{"formula": "ordered W0.75Mo0.25O3", "sg": "P4mm", "case": "neutral W-site vacancy (V_W) (site 1 of 3), 32-atom cell", "xc": "PW91", "remark": "doubtful: the moment doesn't fit the electron count, so bands are partly filled on this k-mesh", "net spin magnetisation per cell [μB]": 5.779, "maximum local spin moment [μB]": 1.504}
{"formula": "TiSiC2", "sg": "P3m1", "case": "neutral Ti interstitial, 36-atom cell", "xc": "PBEsol", "remark": "doubtful", "net spin magnetisation per cell [μB]": 0.145, "maximum local spin moment [μB]": 0.064}